DFT results

At the DFT (r2SCAN) level, ordered Mg0.25Zn0.75Te0.0625S0.9375 (space group R3m) shows a total magnetic moment per atom of 0.00 μB per atom.

At the DFT (r2SCAN) level, Bi16Sn15RuO56 (space group P-1) (remark: the magnetic order is undecided) shows a total magnetic moment per atom of 0.02 μB per atom.

At the DFT (r2SCAN) level, Mg8AgBe7Si16P32 (space group I-4) (remark: the magnetic order is undecided) shows a total magnetic moment per atom of 0.01 μB per atom.

At the r2SCAN+rVV10 level, Y2CuSb4 (space group P4/nmm) shows a total magnetic moment per atom of 0.00 μB per atom.

At the HSEsol level, Ba7PbAs16S32 (space group P1) shows a total magnetic moment per atom of 0.00 μB per atom.

According to DFT (r2SCAN), NdIr2Zn9 (space group I41/amd) (remark: 4f moments left out) has a total magnetic moment per atom of 0.00 μB per atom.

According to optB86b-vdW, Bi4CdTe7 (space group P-3m1) has a total magnetic moment per atom of 0.00 μB per atom.

According to DFT (r2SCAN), Nb3PN (space group Cmcm) has a total magnetic moment per atom of 0.00 μB per atom.